Simulation summary

Within ωB97X-D3(BJ), gaseous TaCl5(thf)⁻ (doublet, anion of: pentachloro(tetrahydrofuran)tantalum) is found to have a highest Hirshfeld-partitioned spin population at a single Cl center of 0.07 and a Hirshfeld spin population on the tetrahydrofuran ligand of 0.03.